When CoSi₂ (fluorite, C1), Σ11 (113)[1-10] symmetric tilt GB, P on Si site (solute coverage of one atom per 0.94 nm²) is calculated with RPBE (remark: not checked against measurements), the segregation energy from a substitutional site in bulk CoSi2 (negative if bound) (most stable site) is -0.26 eV.